compound, case, theory, remark, result
interstitial Ru in amorphous CaMgSi2O6, "q = +4 e, Fermi level in mid-gap, arithmetic mean over the global-minimum sites of the cells", r2SCAN meta-GGA, not checked against measurements; a learned potential made the glass, solution energy (against bulk Ru) 6.13 eV; solution energy (against a free Ru atom) -0.15 eV
the aqueous cleavage of the Ge-Ge bond of GeH2(OH)-GeH3 (a cluster model of germanium) by F⁻ with NH4⁺, "3 further explicit waters, etchant at 1 mol/L, its parts already together, associative path", ωB97M-V/SMD//B3LYP-D4, this method missed its lab check, electronic energy of the reactant complex relative to the separated reactants -42.7 kJ/mol; electronic energy of the first intermediate relative to the separated reactants (adduct) -24.6 kJ/mol; electronic energy of the second transition state relative to the separated reactants (Ge-Ge breaks) 62.7 kJ/mol; electronic energy of the second intermediate relative to the separated reactants (with the bond broken and a new group on the center) 55.2 kJ/mol; electronic energy of the third transition state relative to the separated reactants (H transfer) 83.3 kJ/mol; electronic energy of the product complex relative to the separated reactants -26.8 kJ/mol
c-In₂O₃, "erbium substitutional on indium, C2-symmetric In site, charge +2, no free-carrier scattering, 1e20 defects/cm³, 300 K, relaxation-time approximation", HSE06 (partly with r2SCAN force constants) + T-matrix and Boltzmann transport, the same calculation in r2SCAN missed its lab check on dopants that give free carriers; the defect's scattering is probably a little low, phonon frequency (below which 50% of the heat is carried) 1.3 THz; phonon mean free path (below which 50% of the heat is carried) 140 nm
a-InGaZnO4 (cooling rate 3 K/ps), "O atom (bonded to 1 In, 1 Ga and 1 Zn; 3.92 Å from the defect) at interstitial H (charge +1; as a hydroxyl; nearest metals Ga at 2.5 Å, In at 2.7 Å, Ga at 2.9 Å, In at 3.1 Å and Zn at 3.1 Å)", r2SCAN meta-GGA, such values missed their lab check; a learned potential made the glass, quadrupole coupling C_Q of ¹⁷O 4.96 MHz; field-gradient asymmetry η 0.66